Simulation summary

At the RPBE//rev-vdW-DF2 level, the reaction N2H4* → 2 NH2* on Ru(10-15) precovered with 8.9 O per nm² (1.35 nm² cell) (remark: the layer rearranges into a higher form than its reference, and a lower one may exist; the search may have missed a lower arrangement of the layer) shows an activation barrier from the adsorbed reactant of 0.60 eV, a reverse activation barrier from the separately adsorbed products of 2.50 eV and an energy of the transition state less that on the clean surface, both relative to the gas of 0.38 eV.